Calculated properties

We ran PBEsol0 on Sc2AlGaO6 (R3, no. 146) (remark: doubtful: it includes the strain energy of another functional's geometry) and found that its energy of mixing from ScAlO3 and ScGaO3 in the R3c structure is 4.243 meV/atom.